Compound & Space group & Functional & Result \\
\hline
K$_{4}$TlAt$_{5}$ & I4/mmm & r2SCAN+rVV10 & K–At nearest-neighbor distance 3.56 Å; Tl–At nearest-neighbor distance 3.56 Å \\
LiCa2MnH6 & Fm-3m & DFT-r2SCAN & Mn–H nearest-neighbor distance 1.68 Å; Li–H nearest-neighbor distance 1.87 Å; Ca–H nearest-neighbor distance 2.52 Å \\
V$_{6}$AuSb & Pm$\bar{3}$ & DFT-r2SCAN & nearest-neighbour spacing d(V–V) 2.45 Å; V–Au nearest-neighbor distance 2.76 Å; V–Sb nearest-neighbor distance 2.77 Å \\
Tb$_{2}$CrN$_{4}$ & P2$_{1}$/m & DFT-r2SCAN & Cr–N nearest-neighbor distance 1.70 Å; Tb–N nearest-neighbor distance 2.35 Å \\
CaYNi & C2/m & DFT-r2SCAN & nearest-neighbour spacing d(Ni–Ni) 2.48 Å; Y–Ni nearest-neighbor distance 2.76 Å; Ca–Ni nearest-neighbor distance 2.97 Å \\
Ba2MgIn2Sb4 & C2/m & r2SCAN+rVV10 & In–Sb nearest-neighbor distance 2.85 Å; Mg–Sb nearest-neighbor distance 3.13 Å; Ba–Sb nearest-neighbor distance 3.44 Å \\
BaSr$_{2}$PdO$_{5}$ & Immm & DFT-r2SCAN & Pd–O nearest-neighbor distance 1.97 Å; Sr–O nearest-neighbor distance 2.46 Å; Ba–O nearest-neighbor distance 2.93 Å \\
ScCo$_{2}$B$_{2}$ & I4/mmm & DFT-r2SCAN & Co–B nearest-neighbor distance 2.03 Å; Sc–B nearest-neighbor distance 2.66 Å \\
Y$_{3}$Mg$_{2}$Pd$_{2}$ & Cmmm & DFT-r2SCAN & nearest-neighbour spacing d(Pd–Pd) 2.74 Å; Mg–Pd nearest-neighbor distance 2.80 Å; Y–Pd nearest-neighbor distance 2.89 Å; Y–Mg nearest-neighbor distance 3.35 Å \\
La$_{2}$Mg$_{2}$Ru & C2/c & DFT-r2SCAN & La–Ru nearest-neighbor distance 2.60 Å; Mg–Ru nearest-neighbor distance 2.85 Å \\
Y$_{3}$In$_{4}$Ge & I4/mcm & DFT-r2SCAN & Y–Ge nearest-neighbor distance 2.88 Å; nearest-neighbour spacing d(In–In) 2.91 Å; Y–In nearest-neighbor distance 3.06 Å \\
HfPTe & Immm & DFT-r2SCAN & nearest-neighbour spacing d(P–P) 2.24 Å; Hf–P nearest-neighbor distance 2.68 Å; Hf–Te nearest-neighbor distance 2.95 Å \\
AuCrSnSe$_{3}$ & Cmcm & DFT-r2SCAN & Au–Se nearest-neighbor distance 2.46 Å; Cr–Se nearest-neighbor distance 2.57 Å; Sn–Se nearest-neighbor distance 2.77 Å \\
Sr$_{3}$Ca$_{2}$Au$_{2}$ & C2/m & DFT-r2SCAN & Ca–Au nearest-neighbor distance 3.00 Å; Sr–Au nearest-neighbor distance 3.28 Å \\
Mg(NO$_{3}$)$_{2}$ & P$\bar{3}$m1 & r2SCAN+rVV10 & N–O nearest-neighbor distance 1.24 Å; Mg–O nearest-neighbor distance 2.04 Å \\
CdP$_{2}$O$_{6}$ & C2/c & DFT-r2SCAN & P–O nearest-neighbor distance 1.47 Å; Cd–O nearest-neighbor distance 2.20 Å \\